With DFT (r2SCAN), we obtain for Sr6P3N (space group R-3) a formation enthalpy of -1.11 eV atom⁻¹.
Calculations on La4Nd4O7S4 (space group Cm) with DFT (r2SCAN) yield a formation enthalpy of -3.26 eV atom⁻¹.
Calculations on HfTaB2 (space group Amm2) with DFT (r2SCAN) yield a formation enthalpy of -0.83 eV atom⁻¹.
With DFT (PBEsol), we obtain for Ni5B2 (space group C2/c) a formation enthalpy of -0.32 eV atom⁻¹.
With revTPSS, we obtain for MAX-phase V2GaC a formation enthalpy of -0.61 eV atom⁻¹.
Calculations on Rh3Al5 (space group Cmmm) with DFT (r2SCAN) yield a formation enthalpy of -0.84 eV atom⁻¹.
Calculations on HfWO4 (space group Cmmm) with r2SCAN+rVV10 yield a formation enthalpy of -2.83 eV atom⁻¹.
Calculations on Sr2Ti6O13 (space group C2/m) with r2SCAN+U yield a formation enthalpy of -3.33 eV atom⁻¹.
Calculations on Ba2Ir3O10 (space group C2/m) with DFT (r2SCAN) yield a formation enthalpy of -1.49 eV atom⁻¹.
With DFT (r2SCAN), we obtain for UV2O6 (space group P-31m) a formation enthalpy of -3.01 eV atom⁻¹.
Calculations on DyPt4As3 (space group P4/mmm) with DFT (r2SCAN) yield a formation enthalpy of -0.53 eV atom⁻¹.
Calculations on Y3Zr2Sb3 (space group P6_3/mcm) with DFT (PBEsol) yield a formation enthalpy of -0.99 eV atom⁻¹.